Simulation summary

Compound & Space group & Functional & Adsorption energy of whole CO by a learned potential, which relaxed the structures [eV] \\
\hline
(001)-oriented tetragonal TaTiSb surface & I4/mmm, #139 & PET-MAD & -1.28 \\